{"compound": "aluminium nitride", "system": "pair made of substitutional sulfur on the nitrogen site and substitutional zinc on the aluminum site, q = +1, S = 1/2, approximate Cs symmetry", "method": "PBEsol on HSE06 geometries", "integrated spin density summed over all Al sites [electrons]": 0.03, "integrated spin density summed over all N sites [electrons]": 0.88, "integrated spin density summed over all S sites [electrons]": 0.04, "integrated spin density summed over all Zn sites [electrons]": 0.05}